Computed values

[r²SCAN] AlScZr₂ (space group P4/mmm, No. 123): Drude plasma frequency = 3.47 eV, Fermi-surface rms average of v_F = 3.08 ×10⁵ m/s, product of resistivity and mean free path = 14.2 ×10⁻¹⁶ Ω m², smallest intraband plasma frequency = 3.40 eV, plasma frequency along the direction where it is highest = 3.60 eV, ρλ along the most favorable axis = 14.1 ×10⁻¹⁶ Ω m²
[r²SCAN] AgAu₂Ge (space group Fm3̄m, No. 225): Drude plasma frequency = 6.04 eV, Fermi-surface rms average of v_F = 12.1 ×10⁵ m/s, product of resistivity and mean free path = 16.4 ×10⁻¹⁶ Ω m²
[r²SCAN] La2YS3 (space group P-3m1): Drude plasma frequency = 5.39 eV, Fermi-surface rms average of v_F = 7.08 ×10⁵ m/s, product of resistivity and mean free path = 12.8 ×10⁻¹⁶ Ω m², smallest intraband plasma frequency = 5.24 eV, plasma frequency along the direction where it is highest = 5.69 eV, ρλ along the most favorable axis = 11.8 ×10⁻¹⁶ Ω m²
[r²SCAN] FeIn₃Ni₁₂ (space group P4/mmm, No. 123): Drude plasma frequency = 3.96 eV, Fermi-surface rms average of v_F = 3.60 ×10⁵ m/s, product of resistivity and mean free path = 14.2 ×10⁻¹⁶ Ω m², smallest intraband plasma frequency = 3.34 eV, plasma frequency along the direction where it is highest = 4.24 eV, ρλ along the most favorable axis = 12.2 ×10⁻¹⁶ Ω m²
[r²SCAN] Li₂MnPuSe₄ (space group P2/m, No. 10): Drude plasma frequency = 1.15 eV, Fermi-surface rms average of v_F = 1.71 ×10⁵ m/s, product of resistivity and mean free path = 77.6 ×10⁻¹⁶ Ω m², smallest intraband plasma frequency = 0.87 eV, plasma frequency along the direction where it is highest = 1.43 eV, ρλ along the most favorable axis = 55.1 ×10⁻¹⁶ Ω m²
[r²SCAN] Al₄NbNi₁₅ (space group P4/mmm, No. 123): Drude plasma frequency = 2.56 eV, Fermi-surface rms average of v_F = 2.52 ×10⁵ m/s, product of resistivity and mean free path = 23.5 ×10⁻¹⁶ Ω m², smallest intraband plasma frequency = 1.75 eV, plasma frequency along the direction where it is highest = 2.88 eV, ρλ along the most favorable axis = 18.2 ×10⁻¹⁶ Ω m²
[r²SCAN] BaGeNi₂ (space group Pmmn, No. 59): Drude plasma frequency = 3.46 eV, Fermi-surface rms average of v_F = 4.55 ×10⁵ m/s, product of resistivity and mean free path = 20.6 ×10⁻¹⁶ Ω m², smallest intraband plasma frequency = 1.36 eV, plasma frequency along the direction where it is highest = 4.24 eV, ρλ along the most favorable axis = 13.8 ×10⁻¹⁶ Ω m²
[r²SCAN] O₆SbScTa (space group P4₂nm, No. 102): Drude plasma frequency = 1.75 eV, Fermi-surface rms average of v_F = 3.07 ×10⁵ m/s, product of resistivity and mean free path = 50.1 ×10⁻¹⁶ Ω m², smallest intraband plasma frequency = 1.74 eV, plasma frequency along the direction where it is highest = 1.77 eV, ρλ along the most favorable axis = 49.3 ×10⁻¹⁶ Ω m²
[r²SCAN] In₄IrPd₂ (space group I4/mmm, No. 139): Drude plasma frequency = 6.00 eV, Fermi-surface rms average of v_F = 6.91 ×10⁵ m/s, product of resistivity and mean free path = 10.4 ×10⁻¹⁶ Ω m², smallest intraband plasma frequency = 5.88 eV, plasma frequency along the direction where it is highest = 6.24 eV, ρλ along the most favorable axis = 10.2 ×10⁻¹⁶ Ω m²
[r²SCAN] Al₂Co₂FeIr₂Ti (space group P4̄m2, No. 115): Drude plasma frequency = 3.17 eV, Fermi-surface rms average of v_F = 5.11 ×10⁵ m/s, product of resistivity and mean free path = 26.9 ×10⁻¹⁶ Ω m², smallest intraband plasma frequency = 1.99 eV, plasma frequency along the direction where it is highest = 3.61 eV, ρλ along the most favorable axis = 21.4 ×10⁻¹⁶ Ω m²
[r²SCAN] NiSi₃Zr₃ (space group C2/m, No. 12): Drude plasma frequency = 2.36 eV, Fermi-surface rms average of v_F = 2.82 ×10⁵ m/s, product of resistivity and mean free path = 26.9 ×10⁻¹⁶ Ω m², smallest intraband plasma frequency = 2.17 eV, plasma frequency along the direction where it is highest = 2.55 eV, ρλ along the most favorable axis = 25.8 ×10⁻¹⁶ Ω m²
[r²SCAN] Au₂PtSc₈ (space group C2/m, No. 12): Drude plasma frequency = 1.12 eV, Fermi-surface rms average of v_F = 1.76 ×10⁵ m/s, product of resistivity and mean free path = 74.1 ×10⁻¹⁶ Ω m², smallest intraband plasma frequency = 0.71 eV, plasma frequency along the direction where it is highest = 1.29 eV, ρλ along the most favorable axis = 53.7 ×10⁻¹⁶ Ω m²
[r²SCAN] BaRh2Si2 (space group P21/c): Drude plasma frequency = 2.30 eV, Fermi-surface rms average of v_F = 3.58 ×10⁵ m/s, product of resistivity and mean free path = 35.2 ×10⁻¹⁶ Ω m², smallest intraband plasma frequency = 1.48 eV, plasma frequency along the direction where it is highest = 3.30 eV, ρλ along the most favorable axis = 18.2 ×10⁻¹⁶ Ω m²
[r²SCAN] CuGe₂Y₂ (space group C2/m, No. 12): Drude plasma frequency = 2.45 eV, Fermi-surface rms average of v_F = 3.22 ×10⁵ m/s, product of resistivity and mean free path = 30.7 ×10⁻¹⁶ Ω m², smallest intraband plasma frequency = 2.10 eV, plasma frequency along the direction where it is highest = 2.71 eV, ρλ along the most favorable axis = 26.8 ×10⁻¹⁶ Ω m²
[r²SCAN] BaIn₆Mg (space group P4/mmm, No. 123): Drude plasma frequency = 4.38 eV, Fermi-surface rms average of v_F = 8.46 ×10⁵ m/s, product of resistivity and mean free path = 23.2 ×10⁻¹⁶ Ω m², smallest intraband plasma frequency = 3.20 eV, plasma frequency along the direction where it is highest = 4.87 eV, ρλ along the most favorable axis = 19.5 ×10⁻¹⁶ Ω m²
[r²SCAN] SrCu2Ge2 (space group P4/nmm): Drude plasma frequency = 5.60 eV, Fermi-surface rms average of v_F = 7.71 ×10⁵ m/s, product of resistivity and mean free path = 12.4 ×10⁻¹⁶ Ω m², smallest intraband plasma frequency = 4.44 eV, plasma frequency along the direction where it is highest = 6.09 eV, ρλ along the most favorable axis = 10.5 ×10⁻¹⁶ Ω m²
[r²SCAN] Au₃GeV₁₂ (space group Pmmm, No. 47): Drude plasma frequency = 1.50 eV, Fermi-surface rms average of v_F = 1.19 ×10⁵ m/s, product of resistivity and mean free path = 29.3 ×10⁻¹⁶ Ω m², smallest intraband plasma frequency = 1.25 eV, plasma frequency along the direction where it is highest = 1.64 eV, ρλ along the most favorable axis = 26.0 ×10⁻¹⁶ Ω m²
[r²SCAN] CCoEr (space group P4₂/mmc, No. 131): Drude plasma frequency = 1.03 eV, Fermi-surface rms average of v_F = 1.55 ×10⁵ m/s, product of resistivity and mean free path = 76.0 ×10⁻¹⁶ Ω m², smallest intraband plasma frequency = 0.92 eV, plasma frequency along the direction where it is highest = 1.07 eV, ρλ along the most favorable axis = 72.8 ×10⁻¹⁶ Ω m²
[r²SCAN] SrPd4Pt2 (space group I4/mmm): Drude plasma frequency = 4.67 eV, Fermi-surface rms average of v_F = 3.66 ×10⁵ m/s, product of resistivity and mean free path = 10.0 ×10⁻¹⁶ Ω m², smallest intraband plasma frequency = 4.27 eV, plasma frequency along the direction where it is highest = 5.39 eV, ρλ along the most favorable axis = 8.84 ×10⁻¹⁶ Ω m²
[r²SCAN] Ag₅Mg (space group Amm2, No. 38): Drude plasma frequency = 7.59 eV, Fermi-surface rms average of v_F = 11.8 ×10⁵ m/s, product of resistivity and mean free path = 10.7 ×10⁻¹⁶ Ω m², smallest intraband plasma frequency = 7.28 eV, plasma frequency along the direction where it is highest = 8.11 eV, ρλ along the most favorable axis = 9.96 ×10⁻¹⁶ Ω m²
[r²SCAN] TiPdAu4 (space group C2/m): Drude plasma frequency = 3.25 eV, Fermi-surface rms average of v_F = 3.95 ×10⁵ m/s, product of resistivity and mean free path = 20.6 ×10⁻¹⁶ Ω m², smallest intraband plasma frequency = 3.03 eV, plasma frequency along the direction where it is highest = 3.35 eV, ρλ along the most favorable axis = 19.2 ×10⁻¹⁶ Ω m²
[r²SCAN] HfN₆Ti₅ (space group C2/m, No. 12): Drude plasma frequency = 6.36 eV, Fermi-surface rms average of v_F = 6.17 ×10⁵ m/s, product of resistivity and mean free path = 7.88 ×10⁻¹⁶ Ω m², smallest intraband plasma frequency = 6.12 eV, plasma frequency along the direction where it is highest = 6.52 eV, ρλ along the most favorable axis = 7.53 ×10⁻¹⁶ Ω m²
[r²SCAN] AuGa₂PtSr (space group P4/nmm, No. 129): Drude plasma frequency = 4.77 eV, Fermi-surface rms average of v_F = 6.24 ×10⁵ m/s, product of resistivity and mean free path = 14.0 ×10⁻¹⁶ Ω m², smallest intraband plasma frequency = 3.66 eV, plasma frequency along the direction where it is highest = 5.23 eV, ρλ along the most favorable axis = 11.4 ×10⁻¹⁶ Ω m²
[r²SCAN] Ba₂Pt₄Sn₃Sr (space group P4̄m2, No. 115): Drude plasma frequency = 3.15 eV, Fermi-surface rms average of v_F = 4.45 ×10⁵ m/s, product of resistivity and mean free path = 23.3 ×10⁻¹⁶ Ω m², smallest intraband plasma frequency = 2.47 eV, plasma frequency along the direction where it is highest = 3.45 eV, ρλ along the most favorable axis = 20.0 ×10⁻¹⁶ Ω m²